[CHGNet 0.3.0 (machine-learned potential)] cubic GaAl3P4 [P-43m]: atomic volume = 20.9 Å³/atom